Calculated properties

Within r2SCAN meta-GGA, P migration by the interstitial mechanism in Pt [Fm-3m] (at the highest saddle for diffusion in three dimensions, P next to 7 Pt) (remark: run without spin, though r2SCAN would give the crystal moments) is found to have an energy ħω of the lower of the two P modes transverse to the diffusion path (frozen lattice) of 66 meV and an upper local-mode energy ħω_⊥ of phosphorus transverse to the path (frozen host) of 66 meV.